surface dissociation of AlH(acac)* into AlH* and acac* on Al-terminated Ni2Al3(10-11), acac: acetylacetonate by r2SCAN+rVV10//rev-vdW-DF2 (remark: this method puts whole depositions too far uphill) => surface reaction energy ΔE, each adsorbate in its own cell 0.10 eV
AlN, B substituting for Al complexed with S substituting for N (B_Al–S_N), in its lowest form at each charge by HSE (remark: not checked against measurements) => relaxation volume in charge state -1 with the Fermi level at the valence band maximum 6.7 Å³, relaxation volume for q = -1, EF at the CBM -0.3 Å³, linear strain dependence of the formation energy under in-plane biaxial tension on (001), defect charge -1, Fermi level pinned at the valence band edge -219 meV/%, dE_f/dε for uniaxial stress ∥ [100] (ε > 0 in tension, q = -1, EF = E_VBM, min. over orientations) -118 meV/%, max. dE_f/dε over orientations (uniaxial stress ∥ [100], tensile ε > 0, q = -1, EF = E_VBM) 4 meV/%
amorphous In-Zn-O with In:Zn = 1:1, O atom (bonded to 3 In and 1 Zn; 3.57 Å from the defect) at an O vacancy holding one H (charge -1; as H on metal; the missing O was bonded to 1 In and 3 Zn; nearest metals Zn at 2.2 Å, Zn at 2.2 Å, Zn at 2.2 Å, In at 2.3 Å and Zn at 2.7 Å) by HSE06 on r2SCAN geometries (remark: such values missed their lab check; a learned potential made the glass; it may ionize in a larger cell; metals trap two of the electrons, and in HSE06 such forms are almost never as stable as charge +1) => NQCC C_Q for ¹⁷O 2.30 MHz
amorphous 3:2:1 indium-gallium-zinc oxide, O atom (bonded to 4 In; 3.86 Å from the defect) at interstitial H (charge -1; as H on metal; nearest metals In at 1.8 Å, Ga at 1.9 Å, Ga at 2.3 Å, In at 2.6 Å and Ga at 3.7 Å) by LAK on r2SCAN geometries (remark: such values missed their lab check; a learned potential made the glass; usually not the lowest form at this charge; includes a lasting rearrangement of the glass) => NQCC C_Q for ¹⁷O 2.93 MHz
initially clean Ru(0001) with 5.3 O atoms added per nm², recoil ejection of O from the surface, kick along the outward normal to the O atom, which has 3 O-Ru bonds to the surface and is outermost, 0.76 nm² cell at 0 K, one trajectory after a recoil of 5.67 eV by r2SCAN molecular dynamics => outward z-displacement of O at time 6.82 fs 0.53 Å, outward z-displacement of O at time 15.82 fs 1.06 Å, outward z-displacement of O at time 29.09 fs 1.58 Å, outward z-displacement of O at time 43.62 fs 2.01 Å, outward z-displacement of O at time 64.62 fs 2.51 Å
NiCl2(10-14) with one added NiCl2 unit, added Ni atom (originally bonded to 4 Cl) carrying 2 Me2amd (the surface has 2 Cl fewer; Me2amd = N,N'-dimethylacetamidinate), 1.44 nm² cell by r2SCAN+rVV10 (remark: another spin state is close in energy) => Bader partial charge on the nickel atom 0.93 e, total Bader charge on the ligands -0.63 e, outward atomic displacement of Ni 0.82 Å, number of bonds still linking the Ni atom to the surface 0
bare Ir(111) substrate, ordered monolayer of the carboxylic acid C13H10O2 (R-COOH → RCOO* + ½ H2, R = biphenyl-4-yl), 3.93 molecules per nm², 2 per cell by optB88-vdW on rev-vdW-DF2 geometries (remark: not checked against measurements; noisy by about 0.05 eV) => work function of the bare surface 5.78 eV
amorphous In-Zn-O with In:Zn = 1:5, O atom (bonded to 1 In and 2 Zn at 1.97 to 2.08 Å), defect-free, quenched sample 6 by r2SCAN with semicore states (remark: such values missed their lab check; a learned potential made the glass) => NQCC C_Q for ¹⁷O 3.01 MHz
amorphous Ga-Zn-O with Ga:Zn = 1:2, Zn atom (bonded to 5 O; to 4 O without the defect; 3.94 Å from the defect) at an O vacancy (charge +2; the missing O was bonded to 1 Ga and 2 Zn; nearest metals Zn at 2.4 Å, Ga at 2.4 Å, Zn at 3.0 Å, Zn at 3.2 Å and Zn at 3.5 Å) by HSE06 on r2SCAN geometries (remark: such values missed their lab check; a learned potential made the glass) => ⁶⁷Zn NQCC (C_Q) 25.6 MHz
hydroxylated m-ZrO2(-111) at a bridging OH coverage of 4.5 nm⁻², C atom (bonded to 3 H and C; one of 3 alike) of intact adsorbed (3-aminopropyl)triethoxysilane, coverage 0.75 per nm² by r2SCAN ΔSCF on r2SCAN+rVV10 geometries (remark: not checked against measurements; a bond of the surface opens) => core-level C 1s binding-energy shift (relative to C bonded to 3 H and C in gaseous APTES) -0.32 eV, initial-state part of the C 1s shift (relative to C bonded to 3 H and C in gaseous APTES) 0.97 eV, final-state (screening) part of the C 1s shift (relative to C bonded to 3 H and C in gaseous APTES) -1.29 eV
ZrB2 in P6/mmm, Cd diffusing interstitially by optB86b-vdW on r2SCAN geometries (remark: not checked against measurements) => energy cost of the true interstitial over the most stable form, where it replaces a host atom on its site 4.59 eV
theta-Al2O3, Hf substituting for Al complexed with Mg substituting for Al (Hf_Al–Mg_Al), in its lowest form at each charge by HSEsol (remark: not checked against measurements) => relaxation volume in charge state +1 with the Fermi level at the valence band maximum 16.4 Å³, relaxation volume for q = +1, EF at the CBM 23.6 Å³
the reaction Ta(CH3)3Cl2* → Ta(CH3)3Cl* + Cl* on Al-terminated Al3Ta(110) precovered with 17.2 H per nm², 1.4 nm² cell by harmonic transition-state theory on rev-vdW-DF2 (remark: this method missed its lab check on clean surfaces' barriers; the surface itself rearranges; the layer rearranges into a higher form than its reference, and a lower one may exist; the barrier may be too high, as the path starts above the reactants' lowest state; the search may have missed a lower arrangement of the layer; may include a further rebuilding of the surface; may be too fast, as any rise to the separated fragments isn't counted) => lg(k_fwd/s⁻¹) at 200 °C 4.7, lg(k_fwd/s⁻¹) at 300 °C 6.2, lg(k_fwd/s⁻¹) at 400 °C 7.2
a 4-atom Cu cluster on bare InP(110), lowest form found, unreacted with the surface by HSE06+D3(BJ)//r2SCAN+rVV10 (remark: the same calculation in r2SCAN+rVV10 missed its lab check; an atom lies within the surface; includes a change of depth between the clusters; rests on an intact structure that is metastable against reacting with the surface) => dissociation energy into adsorbed 2-atom and 2-atom clusters 0.27 eV
elementary step AlCl4* → AlCl3* + Cl* at the Al/Ru-terminated (110) surface of RuAl by harmonic transition-state theory on r2SCAN+rVV10//rev-vdW-DF2 (remark: the same calculation in rev-vdW-DF2 missed its lab check on barriers; the slab's lower magnetic state isn't used) => lg(k_fwd/s⁻¹) at 200 °C 10.3, lg(k_fwd/s⁻¹) at 300 °C 10.7, lg(k_fwd/s⁻¹) at 400 °C 10.9, common logarithm of the rate constant of the back reaction in s⁻¹ per site, at 300 °C and unit coverages 4.8
SiHCl3* → SiCl3* + H*, Ni/Si-terminated NiSi(111), 1.9 acac nm⁻² precoverage, 1.54 nm² cell, acac: acetylacetonate by optB88-vdW//rev-vdW-DF2 (remark: the same calculation in rev-vdW-DF2 missed its lab check on clean surfaces' barriers) => forward activation barrier from the adsorbed reactant 0.51 eV, ETS − E(gas-phase reactant) -0.14 eV